the reaction SiHI* → SiH* + I* on Si-terminated MnP-type RhSi(011) (axes b < a < c) was studied in r2SCAN+rVV10//rev-vdW-DF2 (remark: not checked against measurements), where its reaction energy with each species adsorbed separately equals 0.06 eV.

Within rev-vdW-DF2//r2SCAN+rVV10, the reaction Ru(tmm)(CO)3 → Ru(tmm)(CO)2* + CO (Ru(tmm)(CO)3 = tricarbonyl(trimethylenemethane)ruthenium) at a full inhibitor layer of acetic acid (bound by AcOH + OH* → C2H3O2* + H2O; 3.9 per nm²) on amorphous Ta2O5 with 4.7×10¹⁴ OH/cm² (surface cell area 1.27 nm²) (remark: not checked against measurements; one patch of a glass that a learned potential made; the reference layer relaxed to a lower form; the slab has a lower form) is found to have an adsorbed-product state energy with respect to the isolated reactants of 0.71 eV.

MoCl2(a) → MoCl(a) + Cl(a) on the Si-terminated (112) face of the tetragonal polymorph of MoSi2 was studied in optB88-vdW//rev-vdW-DF2 (remark: this method puts whole depositions too far uphill), where its reaction energy with each species adsorbed separately equals -0.24 eV.

H loss from cyclo[CH(CH2CH3)CH2CH2CH2CH2]* to the surface, giving cyclo[C(CH2CH3)CH2CH2CH2CH2]* + H*, on Co(0001) was studied in r2SCAN+rVV10//rev-vdW-DF2 (remark: not checked against measurements), where its reaction energy with each species adsorbed separately equals 0.57 eV.

Within r2SCAN+rVV10//rev-vdW-DF2, CH3C(CH)O* + O* → CH3C(C)O* + OH* on Rh(111) (remark: not checked against measurements; the slab's lower magnetic state isn't used) is found to have a reaction energy with each species adsorbed separately of 0.20 eV.

Within r2SCAN+rVV10//rev-vdW-DF2, the decomposition of surface-bound SiSiSi to surface-bound Si2 and silicon adatom on Ir(211) (remark: not checked against measurements; an adsorbate's atoms are at most weakly bonded to each other) is found to have a reaction energy with each species adsorbed separately of 0.48 eV.

CH3CHCH(ads) → CH2CHCH(ads) + H(ads) on Si-terminated PtSi(011) (axes b < a < c) was studied in r2SCAN+rVV10//rev-vdW-DF2 (remark: not checked against measurements), where its reaction energy with each species adsorbed separately equals -0.90 eV.

Within RPBE//r2SCAN+rVV10, the reaction SiMe2(tBu)(NMe2) → C8H20NSi* + H* (by C-H scission, on the surface's metal atoms; SiMe2(tBu)(NMe2) = (tert-butyl)(dimethylamino)dimethylsilane) on clean (100) surface of TiN (surface cell area 1.16 nm²) (remark: not checked against measurements) is found to have an adsorbed-product state energy with respect to the isolated reactants of 1.78 eV.

The reaction HfCp(NMe2)3 → Hf(C5H5)(NMe2)2* + NMe2* (HfCp(NMe2)3 = (cyclopentadienyl)tris(dimethylamido)hafnium) on bare (0001) face of ruthenium (surface cell area 1.01 nm²) was studied in r2SCAN+rVV10 (remark: not checked against measurements), where its adsorbed-product state energy with respect to the isolated reactants equals -2.79 eV.

Within rev-vdW-DF2, the reaction Al(CH3)3Cl* → Al(CH3)3* + Cl* on Al/Sc-terminated Al3Sc(111) (remark: this method puts whole depositions too far uphill; an adsorbate has partly split) is found to have a reaction energy with each species adsorbed separately of -0.41 eV.

Within optB88-vdW//r2SCAN+rVV10, the reaction O-H* + MoO2Cl2 → O-MoO2Cl* + HCl at a full inhibitor layer of butyltrihydroxysilane (bound by Si(nBu)(OH)3 + H* → SiC4H11O2* + H2O; 2.8 per nm²) on amorphous SiO2 with 4.1 OH per nm² (1.45 nm² cell) (remark: not checked against measurements; one patch of a glass that a learned potential made; the slab has a lower form) is found to have an adsorbed-product state energy with respect to the isolated reactants of 0.10 eV.

Within optB88-vdW//rev-vdW-DF2, the elementary step Al(C2H5)2* + TiCl4* → Al(C2H5)2Cl* + TiCl3* on Al-terminated Al3Ti(110) (remark: this method puts whole depositions too far uphill) is found to have a reaction energy with each species adsorbed separately of 0.37 eV.

The reaction Mo(NMe2)4 → Mo(NMe2)3* + NMe2* (Mo(NMe2)4 = tetrakis(dimethylamido)molybdenum) on bare (110) face of molybdenum (surface cell area 1.12 nm²) was studied in rev-vdW-DF2//r2SCAN+rVV10 (remark: not checked against measurements; other bonds change too), where its adsorbed-product state energy with respect to the isolated reactants equals -4.69 eV.

Within RPBE//rev-vdW-DF2, the reaction AlH(Cp)* → AlH* + (Cp)* on Al/Co-terminated CoAl(110) (remark: this method puts whole depositions too far uphill) is found to have a reaction energy with each species adsorbed separately of 0.07 eV.

Within optB88-vdW//rev-vdW-DF2, the Si-terminated NiSi2(111) surface reaction Cp → cyclo[CCHCHCHCH] + H (all species adsorbed) (remark: not checked against measurements) is found to have a reaction energy with each species adsorbed separately of 0.13 eV.

the reaction IrCl* → Ir* + Cl* on Si-terminated IrSi(011) (axes b < a < c) was studied in optB88-vdW//rev-vdW-DF2 (remark: this method puts whole depositions too far uphill), where its reaction energy with each species adsorbed separately equals 0.03 eV.